## YAu/GaAs(110) interface
r²SCAN with HSE06 band edges results
remark: this method failed its lab check
electron barrier height: 0.26 eV
hole barrier height: 0.97 eV

## crystalline NbPd on amorphous HfO2
r²SCAN with HSE06 band edges results
remark: a learned potential made the glass; doubtful
hole barrier height: 3.763 eV

## Au(111) on a MgGa2O4(001) substrate
r²SCAN+rVV10 results
remark: this method failed a lab check: a work of adhesion's change between two substrates
interface separation energy: 0.72 J/m2
min(W_sep, 2γ_metal): 0.72 J/m2
Young's contact angle: 114 °

## hydrogen in copper at 850 K
DFT (r2SCAN) results
free energy of solute segregation to grain boundaries: -0.201 eV
grain boundary segregation energy for the lowest-energy site: -0.298 eV
volume increase per atom of solute in solid solution: 2.887 Å³